PBEsol predicts that W3VCN3 (P-6m2, No. 187) has an elastic constant C33 of 911.9 GPa, an elastic constant C44 of 220.4 GPa, a Poisson's ratio (Hill average) of 0.232, a longitudinal speed of sound in a polycrystal of 7.240 km/s, a transverse speed of sound in a polycrystal of 4.278 km/s and an elastic Debye temperature of 661.3 K. r2SCAN predicts that Cu2SnAl3 (Fmm2, No. 42) has a mean distance from Sn to its 15 nearest neighbours of 3.015 Å. DD-r2SCANH gives InAgTe2 (I-42m, No. 121) (+1% biaxial strain in (110), no Poisson relaxation) a calculated smallest direct gap of 1.928 eV. As measured, unstrained InAgTe2 (I-42d) has a smallest direct gap of 1.12 eV (300 K, absorption). HSE06 predicts that MoWTaAg (Pmmm, No. 47) has a volume of 16.5 Å³/atom. optB86b-vdW gives AlNbTiC (P-3m1, No. 164) an energy of formation of -0.66 eV/atom. PET-OMAD-S (machine-learned potential) predicts that Ca2AgInSe4 (I-42m) has a volume of 30.7 Å³/atom. HSE12s gives Al9CuRh2 (P-3m1, No. 164) a density of states within about 0.4 eV of the Fermi level of 0.350 states/eV per atom. MACE-MPA-0 (machine-learned potential) gives Mo2Zr3TiC3 (P3m1, No. 156) a volume of 14.4 Å³/atom. PBEsol gives AlGa6AsSb6 (Imm2, No. 44) (ε = +1% along [100], all other strain components zero) a lowest optical phonon at the zone centre (negative if imaginary) of 38.27 cm⁻¹. HSE06 predicts that AuKRbAs (P2_1/m, No. 11) has a mean electron mass of 0.34 m_e. PBEsol+SOC predicts that GaNi9Ge2 (P-3m1, No. 164) has a calculated band gap of 0.00 eV. PET-OMAD-S (machine-learned potential) predicts that MoRu3Ge2 (P4/mmm) has a volume of 13.7 Å³/atom.